BaOs2B2 in I4/mmm
functional: r²SCAN+rVV10
density: 9.86 g/cm³
energy above the lowest-energy combination of other phases: 15 meV per atom
E_coh: 6.63 eV/atom
DOS at the Fermi level: 0.73 per eV per atom

Ti3O3N2 in Cmcm
functional: GGA-PBEsol
density: 4.04 g/cm³

KBaPdH3 in P63/mmc
functional: GGA-PBE
density: 4.18 g/cm³
energy above the lowest-energy combination of other phases: 53 meV per atom
E_coh: 2.58 eV/atom

hexagonal CuLi2Si in P63/mmc, hexagonal
functional: GGA-PBE
density: 2.94 g/cm³
energy above the lowest-energy combination of other phases: 57 meV per atom
E_coh: 3.06 eV/atom
DOS at the Fermi level: 0.50 per eV per atom

hexagonal AsI3 in P63/mmc, hexagonal
functional: r²SCAN+D4
density: 4.15 g/cm³
energy above the lowest-energy combination of other phases: 218 meV per atom
experimental value: AsI3 (R-3): density = 4.69 g/cm³ (298 K)

orthorhombic BLu2N in Cmcm, orthorhombic
functional: GGA-PBE
density: 10.80 g/cm³
energy above the lowest-energy combination of other phases: 90 meV per atom
E_coh: 6.01 eV/atom
DOS at the Fermi level: 0.33 per eV per atom

rhombohedral CsLaSe2 in R-3m, rhombohedral
functional: r²SCAN+rVV10
density: 4.99 g/cm³
energy above the lowest-energy combination of other phases: -126 meV per atom
E_coh: 4.70 eV/atom

Pb2I3Br in P21/m
functional: r²SCAN+rVV10
density: 6.72 g/cm³
energy above the lowest-energy combination of other phases: 29 meV per atom
E_coh: 2.79 eV/atom